Calculated properties

Task: estimate the LDA+SOC result for Fe₂Zn₂Ge (P3̄m1, trigonal).
Answer: density of states within about 0.2 eV of the Fermi level 0.755 states/eV per atom, largest spin moment on one atom 1.810 μB and largest orbital moment on one atom, in size 0.058 μB

Q: What does HSE06 give for ZnIr₂Sn₂ (P3̄m1, trigonal)?
A: The density of states within about 0.2 eV of the Fermi level is 0.289 states/eV per atom, the shear modulus (Hill average) is 60.21 GPa, the Young's modulus (Hill average) is 160.8 GPa, the elastic constant C11 is 222.4 GPa, the elastic constant C12 is 124.3 GPa and the elastic constant C13 is 120.6 GPa.

Task: estimate the r2SCAN+rVV10 result for Pd₃Cu₂ (R3̄m, rhombohedral) (8 GPa).
Answer: density of states within about 0.2 eV of the Fermi level 0.799 states/eV per atom

Q: What does SCAN give for Hf2Ir6C (Fm-3m)?
A: The density of states within about 0.2 eV of the Fermi level is 0.383 states/eV per atom.

Task: estimate the LDA result for MgZr₃ (I4/mmm, tetragonal) (remark: doubtful: the average over energy may be far from the value at the Fermi level itself, and can even change the other way).
Answer: density of states within about 0.2 eV of the Fermi level 0.836 states/eV per atom

Q: What does PBEsol give for Cu2Sb-type MnAlGe (uniaxial strain ε = +1% along [001])?
A: The density of states within about 0.2 eV of the Fermi level is 0.561 states/eV per atom, the spin polarisation near the Fermi level is -36.52 %, the largest spin moment on one atom is 1.859 μB, the energy relative to the unstrained cell is 1.009 meV/atom and the uniaxial stress, positive in tension is 2.238 GPa.
In the lab, unstrained MnAlGe (Cu2Sb type, P4/nmm) shows an ordered moment of 1.7 μB (for Mn, M(I) site).

Task: estimate the PBEsol result for Y2C electride (R-3m).
Answer: density of states within about 0.2 eV of the Fermi level 0.915 states/eV per atom and mean Fermi velocity 2.230 10⁵ m/s

Task: estimate the HSE06 result for MgSnTe₂ (R3̄m, rhombohedral) (1 GPa).
Answer: density of states within about 0.2 eV of the Fermi level 0.013 states/eV per atom

Q: What does optB88-vdW give for WAl (P6̄m2, hexagonal) (lattice fixed to that of TiAl)?
A: The density of states within about 0.2 eV of the Fermi level is 0.644 states/eV per atom and the mean Fermi velocity is 6.118 10⁵ m/s.

Q: What does optB88-vdW give for MgVRu₂ (P4/mmm, tetragonal)?
A: The density of states within about 0.2 eV of the Fermi level is 0.632 states/eV per atom and the mean Fermi velocity is 3.996 10⁵ m/s.

Task: estimate the HSE06 result for CaZn₃Al (I4mm, tetragonal) (2 GPa).
Answer: density of states within about 0.2 eV of the Fermi level 0.337 states/eV per atom

Q: What does OFR2 give for InGa3AsBi3 (R3m)?
A: The density of states within about 0.2 eV of the Fermi level is 0.124 states/eV per atom.

Task: estimate the PBEsol result for Na₂Cu₂SnTe₄ (C2/m, monoclinic).
Answer: density of states within about 0.2 eV of the Fermi level 0.345 states/eV per atom, shear modulus (Hill average) 13.01 GPa, Young's modulus (Hill average) 34.42 GPa, Poisson's ratio (Hill average) 0.322, longitudinal speed of sound in a polycrystal 2.953 km/s and transverse speed of sound in a polycrystal 1.512 km/s

Task: estimate the vdW-DF-cx result for Ga₂At₃ (I4₁/amd, tetragonal) (remark: doubtful: the k-mesh, or the interpolation on it, may be too coarse).
Answer: density of states within about 0.2 eV of the Fermi level 0.134 states/eV per atom

Q: What does r2SCAN give for Zr₅Hg (P4/mmm, tetragonal)?
A: The density of states within about 0.2 eV of the Fermi level is 1.125 states/eV per atom.

Task: estimate the AM05 result for Ta₂Nb₂MoP₅ (P6̄m2, hexagonal).
Answer: density of states within about 0.2 eV of the Fermi level 0.274 states/eV per atom

Task: estimate the revTPSS result for SnPtGe (F4̄3m, cubic) (lattice fixed to that of SnCoGe).
Answer: density of states within about 0.2 eV of the Fermi level 0.400 states/eV per atom and mean Fermi velocity 6.549 10⁵ m/s

Task: estimate the WC result for NiB (Pnma, orthorhombic).
Answer: density of states within about 0.2 eV of the Fermi level 0.403 states/eV per atom

Task: estimate the rev-vdW-DF2 result for TaSnSe₂ (P6̄m2, hexagonal).
Answer: density of states within about 0.2 eV of the Fermi level 0.439 states/eV per atom, mean Fermi velocity 5.050 10⁵ m/s, shear modulus (Hill average) 23.15 GPa, Young's modulus (Hill average) 61.86 GPa, elastic constant C11 128.5 GPa and elastic constant C12 34.81 GPa

Task: estimate the r2SCAN+SOC result for LaPdZn₂Si (Imm2, orthorhombic).
Answer: density of states within about 0.2 eV of the Fermi level 0.470 states/eV per atom

Task: estimate the r2SCAN+SOC result for Na₂MgTiTe₄ (P2/m, monoclinic).
Answer: density of states within about 0.2 eV of the Fermi level 0.169 states/eV per atom

Task: estimate the r2SCAN result for CaAuLiGe2 (I-4m2).
Answer: density of states within about 0.2 eV of the Fermi level 0.297 states/eV per atom

Q: What does r2SCAN give for Ti₃Zn₂Cd (Cmmm, orthorhombic)?
A: The density of states within about 0.2 eV of the Fermi level is 0.525 states/eV per atom, the spin polarisation near the Fermi level is 15.88 % and the largest spin moment on one atom is 0.885 μB.

Task: estimate the PBEsol+D3(BJ) result for RbO₂F₂ (C2/m, monoclinic).
Answer: density of states within about 0.2 eV of the Fermi level 0.855 states/eV per atom